HfTa2Ru (space group Immm)
functional: r²SCAN
absorption cross section per unit volume of a small sphere in water from 400 to 700 nm: 9.3 μm²/μm³
absorption cross section per unit volume of a small sphere in water from 700 to 1350 nm: 3.9 μm²/μm³

Na2YIrO6 (space group P21/c)
functional: r²SCAN
density of states at the Fermi energy including spin-orbit interaction: 0.40 per eV per atom
cohesion energy calculated with SO coupling: 4.80 eV/atom

C2 Sn1 Ti4 Zn1 (space group #187)
functional: r²SCAN
optical dielectric constant (real part, 633 nm): -1.2
ε2 at 633 nm: 17

Ca3 Fe1 Mn7 O24 Sr5 (space group #8)
functional: HSE
magnitude of the largest Fe magnetic moment within atomic spheres: 3.45 μB
magnitude of the largest Mn magnetic moment within atomic spheres: 2.66 μB

C12H14FeN2O2S2 (space group #2)
functional: r2SCAN+rVV10
atomic volume: 9.8 Å³ per atom

As2 Cs1 Np1 O8 (space group #147)
functional: r2SCAN shifted to the HSE06 gap
threshold energy for direct absorption of 1 per micrometer: 3.26 eV
computed energy difference ΔE (absorption onset minus band gap): 0.03 eV
threshold energy for direct absorption of 10 per micrometer: 4.49 eV
direct contribution to the absorption coefficient at 589 nm: 0.00 per μm
ideal PCE at 0.5 μm absorber thickness (direct transitions only): 1.3 %

Lu(TeO3)Br (space group Pnma)
functional: r²SCAN
mean Bader charge on lutetium atoms: 2.24 e
mean Bader charge on tellurium atoms: 2.37 e
mean Bader charge on bromine atoms: -0.73 e
mean Bader charge on oxygen atoms: -1.29 e

thallium selenoiodide (space group #128)
functional: HSE
computed bandgap: 1.91 eV
lab value: band gap 1.86 eV (single crystal, indirect)

KCaCdBr5 (space group C2/c)
functional: r2SCAN+rVV10
hole effective mass mh* at 20° from the (001) normal: 1.2 m₀
effective hole mass parallel to b: 4.2 m₀
hole eff. mass (20° from a): 9.7 m₀

As5 La4 Sr1 (space group #71)
functional: r2SCAN+rVV10
L* value: 59
CIELAB a* (+ red, − green): -1
b* (CIELAB color): 1
colour coordinate C* (CIELAB): 1

Ge1 Pt3 Sn4 Sr2 (space group #115)
functional: r²SCAN
interband ε2 at 3 eV: 9.5
interband ε2 at 5 eV: 6.8

Ba2 I2 S1 (space group #166)
functional: r2SCAN+rVV10 shifted to the HSE06 gap
threshold energy for direct absorption of 1 per micrometer: 3.90 eV
computed energy difference ΔE (absorption onset minus band gap): 0.28 eV
threshold energy for direct absorption of 10 per micrometer: 4.04 eV
direct contribution to the absorption coefficient at 589 nm: 0.00 per μm
ideal PCE at 0.5 μm absorber thickness (direct transitions only): 0.1 %

Cu1 Hf1 Ni1 Si2 (space group #119)
functional: r²SCAN
mean Bader charge on hafnium atoms: 1.68 e
mean Bader charge on nickel atoms: -0.55 e
mean Bader charge on copper atoms: -0.32 e
mean Bader charge on silicon atoms: -0.41 e

Al7 Au2 Ca3 (space group #166)
functional: r²SCAN
(ρλ)_max (worst transport axis): 30.3 ×10⁻¹⁶ Ω m²

Ag1 F6 Si1 (space group #2)
functional: r²SCAN
band gap pressure coefficient: -34.6 meV/GPa
computed hydrostatic deformation potential of the gap (dE_g/dlnV): 1.11 eV
computed slope of the minimum direct gap vs. ln(V/V0): 1.33 eV
normalized volume derivative of the magnetic moment, (V/M)(dM/dV): 0.02
bulk modulus −V(∂P/∂V): 32.0 GPa

B1 N1 Zr4 (space group #74)
functional: r²SCAN
remark: metallic, and in good metals electrons carry most of the heat
electronic contribution to the thermal conductivity at 300 K (Wiedemann–Franz law): 23 W/mK
K/μ: 1.97
longitudinal wave velocity: 5.85 km/s
vt: 3.22 km/s
mean sound velocity vm: 3.59 km/s
Debye temperature: 410 K
κ_min: 1.0 W/mK

Ca1 Ga1 In1 Pt1 (space group #36)
functional: r²SCAN
plasma frequency ωp: 5.02 eV
root-mean-square Fermi velocity: 7.03 ×10⁵ m/s
ρ·λ: 14.5 ×10⁻¹⁶ Ω m²
smallest intraband plasma frequency: 4.10 eV
plasma frequency along the direction where it is highest: 5.58 eV
product of resistivity and electron mean free path along the most favourable axis: 12.4 ×10⁻¹⁶ Ω m²

Au1 Fe2 Y6 (space group #71)
functional: r²SCAN
atomic volume: 25.3 Å³ per atom

S1 Se1 Y1 (space group #71)
functional: r²SCAN
average Bader volume of Y: 14.6 Å^3
average Bader volume of Se: 29.2 Å^3
average Bader volume of S: 28.1 Å^3

K3Li2PdF9 (space group P-3m1)
functional: r²SCAN
NN Li–F separation: 1.82 Å
NN Pd–F separation: 1.92 Å
NN K–F separation: 2.70 Å

U4Tc7Si6 (space group Im-3m)
functional: r²SCAN
D(EF): 0.49 per eV per atom

N2 Ti1 Y1 (space group #166)
functional: r²SCAN
unscreened free-carrier plasma energy ħω_p: 5.32 eV
lowest principal unscreened plasma frequency: 5.14 eV
lowest plasmon energy: 14.07 eV
plasmonic quality factor −ε1/ε2 at 633 nm: 0.03
solar absorptance at zero transmittance: 49 %
luminous transmittance T_lum for a 10 nm thin film: 70 %

Cr1 Li1 Mn1 O4 (space group #74)
functional: r2SCAN+U
effective hole mass parallel to b: 1.8 m₀
hole effective mass along a: 3.9 m₀

Fr3 La1 O8 P2 (space group #164)
functional: r²SCAN
O 2p electron count per atom (filled states): 5.0
occupied O 2p band center relative to the valence band maximum: -2.13 eV